Relaxed structures from a DFT study of an O vacancy holding one H in amorphous In-Sn oxide (In:Sn = 5:1)

They can include metastable forms and reference structures, such as a clean host or a free molecule. Learned potentials proposed many of the starting structures, and made any amorphous part.

A periodic cell (HIn50O94Sn10, charge +1), relaxed in r2SCAN:
155
Lattice="12.685 0 0 0 12.685 0 0 0 12.685" pbc="T T T"
O 1.65 6.553 0.058
O 9.989 2.511 0.264
Sn 9.816 9.748 0.283
In 7.493 12.005 0.413
O 1.887 2.631 0.513
In 8.116 3.366 0.718
O 6.769 6.674 0.734
In 3.155 7.848 0.932
O 2.251 12.555 0.907
O 5.564 12.116 1.017
O 3.88 5.352 1.098
In 9.003 6.417 1.051
O 1.161 9.186 1.083
O 3.672 10 1.142
In 10.219 0.689 1.212
O 12.312 4.531 1.169
In 1.739 4.752 1.21
O 7.993 1.2 1.253
O 4.543 2.144 1.369
O 6.455 9.317 1.44
O 9.36 11.34 1.452
O 12.298 0.814 1.559
O 11.185 9.375 1.676
O 6.594 3.659 2.192
O 9.152 4.576 2.195
In 12.657 7.834 2.217
In 2.006 10.791 2.264
In 2.9 1.451 2.426
O 10.88 6.71 2.463
In 4.575 4.136 2.616
O 8.469 7.746 2.613
In 5.287 10.67 2.58
In 6.431 1.396 2.669
O 1.747 6.794 2.742
Sn 6.431 7.728 2.68
O 4.356 7.888 2.749
O 2.417 3.624 2.922
In 11.178 4.632 2.911
In 10.744 10.85 3.119
O 3.623 11.763 3.262
O 10.397 0.245 3.368
O 6.699 12.112 3.412
O 0.119 11.172 3.493
In 12.488 0.89 3.742
O 4.79 2.159 3.843
In 7.818 4.394 3.853
O 6.495 6.108 3.876
O 1.809 0.845 4.047
O 8.06 2.273 4.041
O 11.086 2.809 3.975
Sn 9.855 7.694 4.051
O 2.065 9.311 4.144
O 6.374 9.322 4.121
Sn 3.027 7.46 4.229
O 9.449 9.747 4.242
O 3.912 5.47 4.291
O 11.98 8.291 4.252
O 12.528 5.121 4.554
O 9.271 5.724 4.728
In 7.804 11.002 4.681
In 2.036 4.51 4.769
Sn 9.672 1.47 4.886
Sn 0.355 9.916 5.167
In 3.031 11.927 5.188
Sn 5.061 2.407 5.743
O 6.45 3.958 5.727
O 11.627 1.096 5.752
O 1.034 3.026 5.838
In 5.495 5.908 5.753
O 1.911 6.439 5.814
O 8.886 12.54 5.782
In 11.718 3.562 5.935
In 12.42 6.785 5.939
O 4.26 7.775 5.875
O 4.793 10.951 6.033
O 10.02 7.818 6.102
O 11.363 10.755 6.095
O 1.328 11.386 6.15
In 5.889 9.131 6.172
O 3.58 3.582 6.332
O 3.621 0.928 6.446
O 9.577 2.815 6.515
O 6.383 1.213 6.593
O 0.425 8.609 6.671
O 7.746 10.233 6.674
In 9.022 6.094 6.805
O 7.038 7.263 6.782
O 11.094 5.411 6.899
In 9.842 9.677 7.066
Sn 2.231 2.255 7.177
In 12.368 12.33 7.15
In 7.426 2.991 7.46
In 5.018 12.349 7.524
In 2.882 6.898 7.687
O 4.854 5.849 7.778
In 8.413 12.42 7.768
O 7.984 4.878 8.146
O 1.111 0.922 8.211
O 12.197 3.346 8.228
In 10.431 2.266 8.401
O 10.864 0.264 8.537
O 0.528 6.689 8.494
O 2.431 8.733 8.57
H 5.22 8.683 8.557
O 10.966 8.75 8.627
O 5.659 2.776 8.723
Sn 0.344 8.825 8.674
O 8.397 1.606 8.819
O 2.492 3.29 8.846
In 6.414 7.049 8.806
O 3.587 11.577 8.78
O 6.584 12.157 8.789
In 11.633 5.347 8.944
O 0.177 10.903 8.947
O 9.223 10.87 9
In 4.322 4.34 9.222
O 9.842 6.25 9.533
O 3.103 6.056 9.629
In 3.894 9.69 9.679
In 1.841 12.17 9.736
In 0.786 2.761 9.908
O 7.591 8.475 10.011
O 10.07 3.384 10.144
In 7.37 10.723 10.119
In 6.254 1.415 10.214
In 11.067 11.629 10.194
In 8.383 4.787 10.31
In 9.767 8.193 10.254
O 6.469 5.758 10.427
O 0.484 8.33 10.644
O 0.054 4.783 10.692
In 1.424 6.446 10.699
O 2.014 1.252 10.915
O 5.458 10.23 11.024
O 7.579 0.067 11.126
In 9.161 1.607 11.091
O 2.564 10.588 11.117
O 4.631 0.629 11.219
O 7.479 2.956 11.343
O 4.419 3.93 11.266
O 12.216 2.124 11.423
O 10.992 9.851 11.351
O 0.212 11.956 11.477
O 10.179 12.655 11.803
In 0.619 9.941 11.903
O 4.508 7.663 11.958
In 3.684 2.224 12.12
In 11.278 3.945 12.103
O 8.025 10.186 12.09
O 9.289 4.994 12.229
In 5.187 5.669 12.164
In 6.427 8.586 12.16
O 9.479 7.884 12.345
In 4.091 11.535 12.336
Sn 0.752 0.962 12.579

A periodic cell (HIn50O94Sn10, charge +1), relaxed in HSE06:
155
Lattice="12.685 0 0 0 12.685 0 0 0 12.685" pbc="T T T"
O 1.718 6.542 0.036
O 9.993 2.511 0.26
Sn 9.803 9.762 0.267
In 7.497 12.044 0.39
O 1.902 2.613 0.533
In 8.137 3.368 0.728
O 6.776 6.656 0.748
In 3.171 7.86 0.911
O 2.251 12.542 0.912
O 5.575 12.06 0.982
O 3.907 5.295 1.094
In 9.006 6.421 1.058
O 1.143 9.187 1.085
O 3.662 9.985 1.119
In 10.239 0.693 1.185
O 12.332 4.541 1.172
In 1.756 4.778 1.234
O 7.996 1.207 1.265
O 4.54 2.14 1.387
O 6.442 9.279 1.443
O 9.371 11.358 1.417
O 12.309 0.804 1.545
O 11.172 9.379 1.651
O 6.618 3.652 2.204
O 9.172 4.582 2.202
In 12.653 7.861 2.257
In 2.011 10.772 2.259
In 2.866 1.484 2.384
O 10.886 6.721 2.484
In 4.589 4.109 2.621
O 8.453 7.706 2.64
In 5.299 10.661 2.555
In 6.498 1.417 2.735
O 1.723 6.773 2.743
Sn 6.42 7.699 2.676
O 4.343 7.847 2.734
O 2.422 3.632 2.931
In 11.199 4.64 2.908
In 10.755 10.864 3.075
O 10.408 0.256 3.34
O 3.619 11.66 3.285
O 6.695 12.109 3.407
O 0.113 11.141 3.493
In 12.499 0.87 3.728
O 4.838 2.172 3.86
In 7.834 4.411 3.852
O 6.487 6.098 3.893
O 1.822 0.824 3.997
O 11.116 2.819 3.98
O 8.099 2.297 4.065
Sn 9.842 7.705 4.062
O 2.011 9.245 4.137
O 6.37 9.315 4.099
Sn 3.021 7.435 4.217
O 9.458 9.763 4.175
O 3.909 5.456 4.301
O 11.953 8.279 4.284
O 12.541 5.119 4.559
In 7.825 10.99 4.64
O 9.267 5.736 4.738
In 2.043 4.497 4.78
Sn 9.715 1.472 4.88
Sn 0.339 9.904 5.177
In 3.027 11.924 5.181
O 11.649 1.048 5.712
O 8.877 12.556 5.745
Sn 5.069 2.407 5.756
O 6.448 3.954 5.762
In 5.486 5.906 5.766
O 1.924 6.426 5.83
O 1.033 3.034 5.859
In 11.72 3.587 5.938
In 12.456 6.779 5.929
O 4.262 7.769 5.85
O 9.902 7.872 6.1
In 5.882 9.132 6.134
O 11.366 10.737 6.127
O 4.757 10.931 6.065
O 1.32 11.381 6.119
O 3.583 3.556 6.341
O 3.618 0.923 6.431
O 9.647 2.808 6.501
O 6.364 1.213 6.628
O 7.721 10.261 6.631
O 0.407 8.602 6.683
In 9.011 6.112 6.792
O 7 7.267 6.806
O 11.105 5.459 6.891
In 9.826 9.709 7.101
In 12.376 12.322 7.147
Sn 2.232 2.244 7.175
In 7.421 3.01 7.486
In 4.97 12.336 7.534
In 2.888 6.908 7.694
In 8.274 12.429 7.686
O 4.84 5.848 7.79
O 8.05 4.869 8.144
O 1.135 0.907 8.187
O 12.181 3.362 8.233
In 10.431 2.25 8.395
O 0.506 6.707 8.524
O 10.999 0.309 8.601
O 2.42 8.72 8.588
H 5.19 8.654 8.591
O 10.945 8.77 8.649
Sn 0.326 8.82 8.685
O 8.404 1.587 8.761
O 5.676 2.802 8.752
O 2.488 3.257 8.848
In 6.392 7.075 8.824
O 3.556 11.584 8.796
O 6.528 12.149 8.797
In 11.632 5.353 8.937
O 9.195 10.953 8.933
O 0.188 10.885 8.959
In 4.29 4.334 9.218
O 3.058 6.027 9.609
O 9.875 6.239 9.592
In 3.874 9.707 9.672
In 1.816 12.174 9.741
In 0.772 2.761 9.901
O 7.612 8.508 9.992
O 10.055 3.354 10.142
In 7.377 10.739 10.111
In 6.238 1.44 10.236
In 11.065 11.64 10.19
In 8.405 4.795 10.323
In 9.762 8.18 10.268
O 6.515 5.795 10.44
O 0.043 4.785 10.689
In 1.404 6.449 10.695
O 0.481 8.342 10.656
O 2.004 1.249 10.913
O 5.452 10.221 11.001
O 7.572 0.092 11.107
In 9.156 1.62 11.081
O 2.563 10.598 11.12
O 4.63 0.657 11.246
O 4.443 3.934 11.256
O 10.952 9.864 11.331
O 12.248 2.146 11.448
O 7.49 2.964 11.355
O 0.205 11.946 11.493
O 10.171 12.676 11.781
In 0.63 9.945 11.904
O 4.541 7.644 11.97
In 3.693 2.25 12.137
In 11.29 3.944 12.114
O 8.008 10.211 12.089
O 9.308 4.992 12.245
In 5.211 5.662 12.171
In 6.423 8.605 12.16
In 4.091 11.533 12.323
O 9.443 7.903 12.358
Sn 0.767 0.954 12.574

A periodic cell (HIn50O94Sn10, charge +1), relaxed in r2SCAN:
155
Lattice="12.685 0 0 0 12.685 0 0 0 12.685" pbc="T T T"
O 1.612 6.562 0.098
O 9.984 2.528 0.276
Sn 9.859 9.769 0.29
O 1.911 2.645 0.5
In 7.499 12.007 0.471
In 8.106 3.383 0.712
O 6.796 6.674 0.712
In 3.169 7.821 0.931
O 2.264 12.555 0.907
In 9.028 6.429 1.047
O 5.554 12.112 1.028
O 12.301 4.536 1.139
O 3.885 5.361 1.096
O 1.166 9.191 1.076
O 3.675 9.979 1.14
In 10.243 0.704 1.211
In 1.734 4.736 1.214
O 8 1.22 1.266
O 4.562 2.153 1.375
O 6.436 9.297 1.461
O 9.405 11.365 1.46
O 12.323 0.836 1.558
O 11.198 9.381 1.704
O 6.594 3.687 2.204
O 9.148 4.588 2.194
In 12.656 7.831 2.201
In 2.015 10.776 2.272
In 2.939 1.419 2.432
O 10.879 6.708 2.477
In 4.567 4.133 2.623
O 8.461 7.74 2.615
In 5.287 10.674 2.591
In 6.469 1.412 2.705
O 1.742 6.789 2.74
Sn 6.43 7.733 2.724
O 4.358 7.874 2.744
O 2.423 3.608 2.916
In 11.177 4.614 2.886
In 10.757 10.857 3.142
O 3.622 11.768 3.267
O 10.419 0.252 3.366
O 6.745 12.099 3.383
O 0.137 11.184 3.512
In 12.516 0.887 3.736
O 4.805 2.14 3.85
In 7.819 4.418 3.869
O 6.49 6.125 3.924
O 11.097 2.803 3.968
O 1.837 0.871 4.068
O 8.072 2.29 4.066
Sn 9.836 7.694 4.06
O 2.06 9.301 4.133
Sn 3.024 7.451 4.216
O 6.368 9.319 4.155
O 9.449 9.749 4.243
O 3.911 5.469 4.29
O 11.976 8.3 4.253
O 12.529 5.094 4.511
In 7.803 10.995 4.702
In 2.036 4.5 4.756
O 9.26 5.738 4.758
Sn 9.699 1.462 4.881
Sn 0.378 9.915 5.184
In 3.043 11.982 5.202
O 11.673 1.087 5.735
Sn 5.074 2.41 5.749
O 6.445 3.968 5.749
In 5.46 5.902 5.808
O 1.876 6.435 5.774
In 12.399 6.788 5.837
O 8.909 12.533 5.78
O 1.051 3.061 5.889
In 11.726 3.562 5.932
O 4.233 7.786 5.866
O 4.822 10.991 6
O 9.981 7.831 6.112
O 11.398 10.754 6.116
In 5.872 9.135 6.213
O 1.363 11.377 6.171
O 3.603 3.605 6.306
O 3.642 0.964 6.485
O 9.629 2.78 6.509
O 6.416 1.196 6.552
O 0.439 8.569 6.676
O 7.766 10.234 6.694
O 11.126 5.448 6.875
In 8.984 6.12 6.851
O 6.968 7.203 6.883
In 9.871 9.682 7.082
Sn 2.282 2.337 7.229
In 12.416 12.359 7.153
In 7.468 2.929 7.425
In 5.07 12.363 7.512
In 2.801 6.951 7.642
O 4.625 5.868 7.794
In 8.451 12.394 7.772
O 8.133 4.73 8.128
O 1.168 0.981 8.239
O 12.202 3.365 8.239
In 10.439 2.282 8.428
O 10.909 0.282 8.534
O 0.668 6.656 8.584
O 11.01 8.73 8.627
O 2.443 8.759 8.565
O 5.675 2.737 8.691
Sn 0.371 8.864 8.673
O 8.424 1.573 8.827
O 3.633 11.586 8.752
O 6.616 12.161 8.806
O 2.518 3.461 8.873
In 11.645 5.367 8.905
In 6.14 7.388 8.894
O 0.215 10.935 8.938
O 9.265 10.865 9.018
In 4.477 4.372 9.275
O 9.852 6.269 9.508
In 4.023 9.691 9.588
In 1.904 12.182 9.735
In 0.815 2.777 9.906
O 3.194 6.221 9.963
O 7.627 8.514 10.107
In 6.271 1.389 10.208
O 10.061 3.387 10.171
In 7.419 10.749 10.173
In 11.108 11.664 10.199
In 8.346 4.817 10.261
O 6.355 5.749 10.275
In 9.799 8.206 10.266
H 3.727 6.838 10.527
O 0.459 8.38 10.648
O 0.012 4.794 10.687
In 1.276 6.472 10.765
O 2.049 1.279 10.905
In 9.152 1.617 11.103
O 5.501 10.249 11.071
O 2.62 10.569 11.067
O 7.594 0.067 11.171
O 4.644 0.612 11.21
O 7.458 2.967 11.332
O 4.48 3.91 11.294
O 12.243 2.141 11.421
O 11.017 9.891 11.352
O 0.26 11.982 11.466
O 10.216 0.003 11.799
O 4.521 7.592 11.928
In 0.68 9.982 11.9
In 3.712 2.206 12.127
In 11.247 3.946 12.078
O 9.228 5.007 12.205
In 5.291 5.611 12.223
In 6.44 8.597 12.174
O 8.05 10.197 12.157
In 4.115 11.508 12.324
O 9.572 7.888 12.363
Sn 0.777 0.985 12.577

A periodic cell (HIn50O94Sn10, charge +1), relaxed in HSE06:
155
Lattice="12.685 0 0 0 12.685 0 0 0 12.685" pbc="T T T"
O 1.672 6.549 0.081
O 9.99 2.527 0.274
Sn 9.847 9.779 0.274
In 7.506 12.043 0.446
O 1.924 2.624 0.519
In 8.126 3.381 0.719
O 6.795 6.665 0.718
In 3.181 7.829 0.92
O 2.261 12.544 0.914
O 5.569 12.062 0.999
O 12.317 4.539 1.139
O 3.908 5.314 1.093
In 9.022 6.431 1.054
O 1.147 9.195 1.081
O 3.666 9.965 1.119
In 10.265 0.707 1.187
In 1.748 4.751 1.226
O 8.004 1.224 1.28
O 4.553 2.153 1.386
O 9.418 11.383 1.426
O 12.334 0.827 1.547
O 6.421 9.264 1.469
O 11.185 9.385 1.683
O 6.618 3.676 2.214
O 9.166 4.594 2.201
In 12.647 7.861 2.242
In 2.021 10.76 2.267
In 2.902 1.454 2.386
O 10.882 6.719 2.499
In 4.582 4.109 2.622
O 8.442 7.697 2.643
In 5.298 10.669 2.57
O 1.719 6.782 2.74
Sn 6.417 7.71 2.725
O 4.346 7.841 2.736
In 6.535 1.427 2.767
O 2.426 3.62 2.921
In 11.195 4.622 2.88
In 10.762 10.872 3.099
O 10.428 0.265 3.341
O 3.618 11.673 3.289
O 6.733 12.098 3.392
O 0.126 11.157 3.515
In 12.525 0.865 3.725
O 4.854 2.153 3.86
In 7.833 4.434 3.864
O 6.477 6.111 3.934
O 1.848 0.851 4.018
O 11.121 2.815 3.977
O 8.108 2.313 4.092
Sn 9.823 7.705 4.071
O 2.006 9.248 4.131
O 6.366 9.31 4.141
Sn 3.014 7.433 4.206
O 9.455 9.763 4.178
O 3.904 5.457 4.294
O 11.943 8.29 4.287
O 12.54 5.093 4.514
In 7.821 10.98 4.667
In 2.043 4.489 4.763
O 9.253 5.749 4.767
Sn 9.738 1.466 4.88
Sn 0.358 9.91 5.196
In 3.038 11.975 5.193
O 11.689 1.041 5.702
O 8.9 12.549 5.746
Sn 5.083 2.407 5.756
O 6.439 3.965 5.786
In 5.443 5.899 5.816
O 1.887 6.428 5.781
In 12.437 6.783 5.826
O 4.23 7.782 5.844
O 1.047 3.07 5.903
In 11.726 3.591 5.934
O 4.784 10.97 6.034
O 9.852 7.885 6.112
O 1.351 11.38 6.142
In 5.862 9.135 6.184
O 11.398 10.738 6.153
O 3.601 3.574 6.301
O 3.64 0.957 6.469
O 9.688 2.779 6.5
O 6.398 1.202 6.593
O 0.423 8.565 6.686
O 7.737 10.264 6.659
In 8.964 6.136 6.831
O 11.136 5.499 6.867
O 6.924 7.204 6.902
In 9.856 9.709 7.121
Sn 2.281 2.325 7.22
In 12.42 12.353 7.155
In 7.462 2.953 7.454
In 5.026 12.348 7.521
In 2.805 6.973 7.639
In 8.319 12.401 7.696
O 4.585 5.85 7.788
O 8.198 4.733 8.128
O 1.194 0.971 8.222
O 12.188 3.383 8.242
In 10.441 2.27 8.422
O 11.045 0.332 8.604
O 0.66 6.669 8.602
O 10.994 8.742 8.644
O 2.426 8.753 8.576
O 5.698 2.767 8.726
Sn 0.357 8.856 8.682
O 8.434 1.556 8.771
O 3.614 11.582 8.772
O 6.565 12.16 8.819
O 2.515 3.427 8.869
In 11.652 5.377 8.897
In 6.131 7.412 8.917
O 9.242 10.947 8.95
O 0.228 10.916 8.95
In 4.447 4.369 9.27
O 9.893 6.253 9.577
In 4.024 9.687 9.575
In 1.89 12.174 9.737
In 0.803 2.763 9.891
O 3.179 6.218 9.972
O 7.656 8.546 10.09
In 6.263 1.405 10.225
O 10.053 3.357 10.172
In 7.431 10.761 10.165
In 11.111 11.672 10.2
In 8.367 4.824 10.274
O 6.39 5.773 10.283
In 9.802 8.19 10.285
H 3.716 6.826 10.528
O 0.008 4.798 10.683
O 0.45 8.385 10.659
In 1.264 6.475 10.769
O 2.041 1.266 10.905
In 9.152 1.626 11.093
O 5.506 10.245 11.055
O 2.629 10.573 11.067
O 7.597 0.084 11.151
O 4.649 0.638 11.236
O 7.472 2.965 11.342
O 4.487 3.919 11.284
O 10.964 9.897 11.324
O 12.277 2.16 11.441
O 0.256 11.963 11.486
O 10.216 0.024 11.782
O 4.539 7.586 11.938
In 0.712 9.979 11.898
In 3.719 2.227 12.136
In 11.259 3.942 12.081
O 9.239 5.001 12.222
In 5.297 5.617 12.218
In 6.433 8.614 12.179
O 8.034 10.217 12.162
In 4.126 11.499 12.308
O 9.54 7.902 12.381
Sn 0.791 0.971 12.572

A periodic cell (HIn50O94Sn10, charge +1), relaxed in r2SCAN:
155
Lattice="12.685 0 0 0 12.685 0 0 0 12.685" pbc="T T T"
O 1.635 6.528 0.091
O 9.992 2.526 0.276
Sn 9.85 9.803 0.291
O 1.927 2.607 0.525
In 7.487 12.045 0.462
In 8.125 3.39 0.727
O 6.791 6.669 0.691
O 2.26 12.536 0.906
In 3.099 7.786 1.041
O 5.536 12.064 0.994
O 3.904 5.369 1.115
In 9.051 6.433 1.067
O 1.134 9.194 1.084
O 3.648 9.935 1.138
In 10.243 0.708 1.217
O 12.313 4.52 1.157
In 1.744 4.699 1.193
O 7.992 1.237 1.274
O 4.578 2.127 1.39
O 6.417 9.264 1.419
O 9.39 11.384 1.472
O 12.32 0.828 1.567
O 11.159 9.378 1.718
O 6.591 3.713 2.193
O 9.16 4.589 2.208
In 12.638 7.852 2.228
In 2.006 10.786 2.268
In 2.933 1.424 2.43
O 10.877 6.711 2.474
O 8.456 7.735 2.626
In 5.283 10.659 2.573
In 6.463 1.437 2.718
In 4.568 4.152 2.661
Sn 6.427 7.741 2.727
O 1.762 6.854 2.753
O 4.362 7.884 2.785
O 2.422 3.628 2.927
In 11.19 4.624 2.901
In 10.742 10.869 3.153
O 3.626 11.76 3.261
O 10.412 0.268 3.376
O 6.735 12.11 3.357
O 0.124 11.185 3.507
In 12.511 0.895 3.748
O 4.806 2.185 3.864
In 7.823 4.427 3.873
O 6.484 6.12 3.905
O 11.101 2.818 3.981
O 1.835 0.861 4.058
O 8.072 2.303 4.058
Sn 9.838 7.708 4.07
O 6.372 9.34 4.138
O 2.065 9.332 4.165
O 9.431 9.759 4.249
O 3.906 5.487 4.31
Sn 3.027 7.482 4.278
O 11.967 8.307 4.259
O 12.537 5.124 4.531
In 7.791 11.024 4.699
In 2.035 4.522 4.777
O 9.262 5.75 4.76
Sn 9.693 1.481 4.891
Sn 0.363 9.936 5.187
In 3.044 11.968 5.199
O 11.659 1.097 5.745
Sn 5.059 2.448 5.766
O 6.452 3.987 5.751
In 5.482 5.929 5.8
O 1.898 6.456 5.825
O 8.882 12.563 5.786
O 1.039 3.054 5.873
In 11.721 3.579 5.945
In 12.411 6.797 5.888
O 4.274 7.803 5.88
O 4.837 11.012 5.996
O 9.991 7.839 6.118
O 11.373 10.783 6.103
In 5.892 9.154 6.214
O 1.347 11.404 6.167
O 3.575 3.623 6.322
O 3.631 0.975 6.47
O 9.617 2.803 6.513
O 6.401 1.239 6.569
O 0.386 8.605 6.676
O 7.769 10.25 6.688
O 11.115 5.45 6.897
In 8.989 6.129 6.85
O 7.002 7.229 6.878
In 9.866 9.691 7.081
Sn 2.259 2.324 7.221
In 12.396 12.366 7.162
In 7.442 2.972 7.456
In 5.077 12.395 7.5
O 4.72 5.855 7.783
In 2.825 6.887 7.756
In 8.472 12.42 7.79
O 1.147 0.973 8.243
O 12.2 3.365 8.243
O 8.138 4.766 8.155
In 10.428 2.3 8.428
O 10.872 0.286 8.536
O 0.63 6.667 8.547
O 2.427 8.785 8.502
O 11 8.751 8.635
O 5.654 2.793 8.719
Sn 0.368 8.854 8.676
O 3.631 11.613 8.729
O 8.411 1.606 8.837
O 6.62 12.18 8.796
O 2.497 3.426 8.872
In 11.652 5.369 8.934
In 6.135 7.34 8.882
O 0.2 10.935 8.944
O 9.253 10.868 9.03
In 4.394 4.414 9.309
In 4.032 9.7 9.489
O 9.877 6.275 9.56
In 1.899 12.173 9.729
In 0.807 2.765 9.915
O 3.246 6.252 9.868
O 7.626 8.514 10.098
In 6.257 1.433 10.213
O 10.073 3.394 10.184
In 7.393 10.768 10.16
In 11.102 11.651 10.203
In 8.366 4.838 10.29
In 9.8 8.219 10.272
O 6.392 5.785 10.356
O 0.489 8.338 10.644
O 0.05 4.787 10.697
In 1.391 6.438 10.728
O 2.044 1.258 10.914
O 2.627 10.543 11.029
In 9.153 1.625 11.105
H 4.031 7.304 11.128
O 5.501 10.158 11.051
O 7.58 0.104 11.162
O 4.652 0.57 11.194
O 4.475 3.863 11.318
O 12.246 2.13 11.438
O 7.466 2.998 11.352
O 11.021 9.863 11.36
O 0.255 11.955 11.475
O 10.207 12.679 11.801
In 0.696 9.951 11.882
O 4.498 7.534 11.976
In 3.72 2.142 12.14
In 11.268 3.948 12.087
In 6.594 8.555 12.142
O 8.055 10.257 12.136
O 9.271 5.021 12.228
In 5.341 5.508 12.264
In 4.128 11.432 12.289
O 9.426 7.94 12.372
Sn 0.773 0.956 12.584

A periodic cell (HIn50O94Sn10, charge +1), relaxed in HSE06:
155
Lattice="12.685 0 0 0 12.685 0 0 0 12.685" pbc="T T T"
O 1.676 6.51 0.085
O 9.995 2.525 0.272
Sn 9.844 9.816 0.275
In 7.494 12.078 0.438
O 1.934 2.599 0.526
In 8.143 3.391 0.733
O 6.791 6.668 0.68
O 2.249 12.535 0.926
In 3.091 7.792 1.044
O 5.554 12.022 0.968
O 3.922 5.319 1.107
In 9.049 6.437 1.071
O 1.122 9.197 1.087
O 3.639 9.926 1.126
In 10.262 0.713 1.194
O 12.323 4.521 1.154
In 1.754 4.698 1.196
O 7.994 1.243 1.283
O 4.566 2.124 1.404
O 6.403 9.235 1.421
O 9.406 11.402 1.441
O 12.327 0.827 1.556
O 11.156 9.388 1.692
O 6.611 3.702 2.203
O 9.174 4.597 2.213
In 12.63 7.88 2.261
In 2.013 10.775 2.265
In 2.907 1.442 2.401
O 10.88 6.724 2.491
O 8.439 7.697 2.648
In 5.294 10.657 2.554
In 4.577 4.126 2.655
Sn 6.416 7.725 2.727
In 6.521 1.452 2.77
O 1.752 6.867 2.751
O 4.354 7.852 2.775
O 2.422 3.632 2.928
In 11.206 4.632 2.895
In 10.753 10.884 3.111
O 3.623 11.684 3.281
O 10.421 0.28 3.352
O 6.726 12.114 3.365
O 0.118 11.159 3.51
In 12.519 0.88 3.736
O 4.851 2.195 3.874
In 7.833 4.443 3.869
O 6.477 6.115 3.918
O 1.843 0.845 4.023
O 11.126 2.833 3.988
O 8.107 2.327 4.081
Sn 9.825 7.718 4.079
O 6.373 9.339 4.116
O 2.025 9.29 4.174
O 9.441 9.774 4.18
O 3.9 5.473 4.309
Sn 3.026 7.47 4.273
O 11.94 8.299 4.287
O 12.552 5.127 4.529
In 7.816 11.015 4.662
In 2.044 4.511 4.78
O 9.256 5.761 4.766
Sn 9.731 1.487 4.888
Sn 0.347 9.93 5.201
In 3.039 11.957 5.194
O 11.677 1.055 5.71
Sn 5.067 2.443 5.773
O 6.446 3.984 5.786
In 5.464 5.927 5.809
O 1.916 6.449 5.836
O 4.29 7.801 5.844
O 8.876 12.58 5.754
O 1.035 3.071 5.891
In 11.721 3.61 5.946
In 12.451 6.793 5.875
O 4.801 10.992 6.027
O 9.87 7.892 6.115
O 11.375 10.767 6.138
O 1.337 11.403 6.145
In 5.888 9.156 6.178
O 3.575 3.592 6.317
O 3.628 0.966 6.457
O 9.681 2.803 6.503
O 6.381 1.243 6.613
O 7.745 10.276 6.647
O 0.366 8.599 6.688
In 8.969 6.145 6.83
O 11.127 5.501 6.887
O 6.963 7.228 6.899
In 9.854 9.715 7.118
Sn 2.258 2.311 7.211
In 12.4 12.362 7.161
In 7.431 2.996 7.487
In 5.036 12.38 7.509
In 8.347 12.426 7.719
O 4.685 5.847 7.783
In 2.809 6.882 7.783
O 1.171 0.962 8.226
O 12.185 3.381 8.247
O 8.2 4.764 8.155
In 10.43 2.286 8.421
O 2.41 8.769 8.522
O 10.994 0.328 8.596
O 0.619 6.677 8.569
Sn 0.354 8.848 8.686
O 10.984 8.761 8.654
O 3.618 11.599 8.75
O 8.419 1.589 8.783
O 5.673 2.819 8.755
O 6.572 12.168 8.806
O 2.495 3.39 8.867
In 11.654 5.374 8.924
In 6.108 7.362 8.896
O 0.214 10.918 8.96
O 9.23 10.941 8.963
In 4.36 4.409 9.308
In 4.033 9.686 9.48
O 9.914 6.261 9.626
In 1.891 12.164 9.731
In 0.796 2.752 9.902
O 3.211 6.222 9.873
O 7.649 8.539 10.101
In 6.246 1.453 10.235
O 10.062 3.366 10.183
In 7.406 10.775 10.154
In 11.108 11.663 10.202
In 8.382 4.845 10.301
In 9.801 8.204 10.291
O 6.423 5.813 10.362
O 0.042 4.787 10.691
In 1.369 6.439 10.738
O 0.482 8.345 10.658
O 2.036 1.242 10.913
O 5.509 10.152 11.042
O 2.638 10.547 11.034
O 7.581 0.122 11.143
In 9.152 1.634 11.095
H 4.02 7.304 11.144
O 4.657 0.592 11.222
O 4.495 3.862 11.309
O 10.974 9.875 11.332
O 7.48 2.999 11.361
O 12.277 2.144 11.454
O 0.251 11.938 11.498
O 10.206 0.015 11.783
In 0.725 9.951 11.881
O 4.49 7.527 11.983
In 11.276 3.942 12.086
In 6.598 8.567 12.142
O 8.047 10.278 12.14
In 3.724 2.159 12.151
O 9.279 5.016 12.243
In 5.34 5.519 12.252
In 4.149 11.415 12.272
O 9.412 7.954 12.391
Sn 0.785 0.946 12.58
